DFT results

[SiF(OH)3] in water, tetrahedral, singlet; ωB97M-V/SMD//B3LYP-D4 with no outer waters; Wiberg bond index (WBI) between Si and F: 0.62; WBI(Si–OH): 0.77